Computed values

* Sb2TeSe2 (No. 166), temperature: 300: Boltzmann equation in PET-MAD, on a structure that the potential relaxed and DFT didn't MLIP-BTE average phonon linewidth normalized by frequency at 300 K 13.94 %
* α-MnMoO4 (No. 12), temperature: 300: Boltzmann equation in PET-OMat, on a structure that the potential relaxed and DFT didn't MLIP-BTE average phonon linewidth normalized by frequency at 300 K 7.26 %, MLIP-BTE fraction of phonon thermal conductivity arising from intermode tunneling at 300 K 34.68 %, four-phonon scattering fraction for heat-carrying phonons at 300 K (BTE, MLIP) 26.7 %, phonon MFP at 50% of cumulative κL at 300 K from the Boltzmann transport equation with an MLIP 8.6 nm
* Ba3Ta2O7 (No. 139), temperature: 300: Boltzmann equation in PET-MAD, on a structure that the potential relaxed and DFT didn't MLIP-BTE average phonon linewidth normalized by frequency at 300 K 1.37 %, MLIP-BTE fraction of phonon thermal conductivity arising from intermode tunneling at 300 K 2.76 %, four-phonon scattering fraction for heat-carrying phonons at 300 K (BTE, MLIP) 5.3 %, phonon MFP at 50% of cumulative κL at 300 K from the Boltzmann transport equation with an MLIP 25.2 nm
* Cu5O2(AsO4)2 (P-1), temperature: 300: Boltzmann equation in PET-OMat, on a structure that the potential relaxed and DFT didn't MLIP-BTE average phonon linewidth normalized by frequency at 300 K 4.97 %, MLIP-BTE fraction of phonon thermal conductivity arising from intermode tunneling at 300 K 17.81 %, four-phonon scattering fraction for heat-carrying phonons at 300 K (BTE, MLIP) 12.8 %, phonon MFP at 50% of cumulative κL at 300 K from the Boltzmann transport equation with an MLIP 32.8 nm